DFT results

compound & space group & system & method & remark & energy of substitution [eV] \\
\hline
Ti2CGe MAX phase & P63/mmc & Mo substituting for Ti, 1 in 16 & GGA-PBEsol & doubtful: it includes the strain energy of another functional's geometry & 1.10 \\
In3GaAlSb5 & R3m & Hf substituting for In (site 2 of 3), 1 in 12 & r2SCAN meta-GGA & doubtful & 1.07 \\
RbTlO & P4/nmm, #129 & P atom occupying an O lattice site, 1 in 8 & PBE+D4 & doubtful: it includes the strain energy of another functional's geometry & 3.34 \\
Pt$_{4}$NiSi$_{5}$ & P3m1, #156 & Pd atom occupying a Pt lattice site (site 2 of 4), 1 in 12 & LAK & doubtful: it includes the strain energy of another functional's geometry & 0.77 \\
AlIn$_{3}$NSb$_{3}$ & R3m, #160 & C atom occupying a N lattice site, under +1.2% of biaxial strain in the (0001) plane (on the ordered crystal's own axes), 1 in 4 & GGA-PBEsol & - & 1.72 \\
VMo$_{3}$Te$_{8}$ & Pm, #6 & P atom occupying a Te lattice site (site 4 of 8), 1 in 16 & r2SCAN+D3(BJ) & - & 0.46 \\
CaZn2As2 & P-3m1 & Sb substituting for Zn, 1 in 12 & PET-OMat-S+D3(BJ) (machine-learned potential) & - & 2.51 \\
Mg$_{6}$HgSn & P4/mmm, #123 & Zn atom occupying a Sn lattice site, 1 in 4 & PET-MAD-S 1.6 (machine-learned potential) & - & 0.61 \\
2H-MoS$_{2}$ & - & Fe atom occupying a Mo lattice site, 1 in 8 & DFT-LDA & doubtful: it includes the strain energy of another functional's geometry & 2.90 \\
TaWS$_{4}$ & P$\bar{3}$m1, #164 & N atom occupying a S lattice site (site 4 of 4), 1 in 24 & r2SCAN+D3(BJ) & - & 1.34 \\
Y$_{3}$AlN$_{4}$ & R$\bar{3}$m, #166 & Ge atom occupying a N lattice site (next to 6 Y), 1 in 16 & GGA-PBEsol & - & 6.19 \\
altaite (PbTe) & - & Ag atom occupying a Pb lattice site, 1 in 16 & DFT-LDA & doubtful: it includes the strain energy of another functional's geometry & 1.18 \\
In$_{2}$GaSb$_{3}$ & Pm, #6 & Te atom occupying a Sb lattice site (site 2 of 6), 1 in 12 & LAK & doubtful: it includes the strain energy of another functional's geometry & 0.01 \\
AuSn$_{2}$In$_{2}$ & C2, #5 & Ag atom occupying an Au lattice site (site 1 of 2), 1 in 6 & GGA-PBEsol & - & 0.56 \\
ordered Mg$_{0.4}$Zn$_{0.6}$S & R3m, #160 & Li atom occupying a Mg lattice site (site 2 of 2), 1 in 8 & GGA-PBEsol & - & 1.89 \\
1T-HfSe2 & P-3m1 & Cl substituting for Se, 1 in 18 & r2SCAN+D3(BJ) & - & -0.42 \\
tetragonal CuZr$_{2}$ & - & Zn atom occupying a Cu lattice site, 1 in 9 & GGA-PBEsol & - & -0.08 \\
MgHg2STe2 & P3m1 & Sb substituting for Mg, 1 in 4 & r2SCAN meta-GGA & - & 3.32 \\
ordered Sn$_{0.5}$Si$_{0.5}$O$_{2}$ & Cmmm, #65 & Ag atom occupying a Si lattice site, 1 in 4 & vdW-DF-cx & doubtful: it includes the strain energy of another functional's geometry & 8.81 \\
MgZnSiO$_{4}$ & I2$_{1}$2$_{1}$2$_{1}$, #24 & Al atom occupying a Zn lattice site, 1 in 4 & GGA-PBEsol & - & -1.10 \\
fergusonite YNbO$_{4}$ & C2/c, #15 & Ta atom occupying a Nb lattice site, 1 in 4 & r2SCAN meta-GGA & - & -0.43 \\
Cu2O & Pn-3m & F substituting for O, 1 in 8 & DFT-LDA & - & 1.73 \\
TiMoS$_{2}$Te$_{2}$ & P3m1, #156 & Bi atom occupying a Ti lattice site, 1 in 4 & PET-OMAD-S (machine-learned potential) & doubtful: it includes the strain energy of another functional's geometry & 3.64 \\
Si2CGe & R3m & B substituting for C, 1 in 7 & TPSS & doubtful: it includes the strain energy of another functional's geometry & -1.24 \\
C15 NbCr2 & Fd-3m & W substituting for Nb, 1 in 8 & DFT-LDA & doubtful: it includes the strain energy of another functional's geometry & 0.32 \\
MgMnSeTe & Pm, #6 & Bi atom occupying a Mn lattice site, 1 in 8 & GGA-PBEsol & - & 0.62 \\
InAl3As4 & P-43m & Pb substituting for Al, 1 in 12 & PET-OMat-S+D3(BJ) (machine-learned potential) & - & 1.66 \\
NbMoN$_{2}$ & P$\bar{3}$m1, #164 & W atom occupying a Mo lattice site, 1 in 8 & LAK & doubtful: it includes the strain energy of another functional's geometry & 0.41 \\
CoSi$_{2}$ & I4/mmm, #139 & Al atom occupying a Si lattice site, under -0.8% of biaxial strain in the (001) plane, 1 in 16 & GGA-PBE & doubtful: it includes the strain energy of another functional's geometry & 0.06 \\
demicheleite-(Br) (BiSBr) & Pnma, #62 & Pb atom occupying a Bi lattice site, 1 in 8 & GGA-PBEsol & doubtful: it includes the strain energy of another functional's geometry & 0.73 \\
ordered GaP$_{0.75}$As$_{0.25}$ & P$\bar{4}$m2, #115 & Zn atom occupying a Ga lattice site (next to 2 As and 2 P), 1 in 16 & PET-OMAD-S (machine-learned potential) & - & 0.65 \\
PdTiMoS6 & Cm & Se substituting for S (site 4 of 6), 1 in 18 & r2SCAN+D3(BJ)+SOC & doubtful: it includes the strain energy of another functional's geometry & 0.27 \\